{"compound": "gaseous [AlMe2Cl]2", "system": "name: chlorodimethylaluminium dimer", "method": "ωB97M-V//ωB97X-D3(BJ)", "share of the extra electron's orbital in the rearranged anion that lies outside the free atoms' occupied shells [%]": 11, "root-mean-square radius of the extra electron's orbital in the rearranged anion [Å]": 2.2}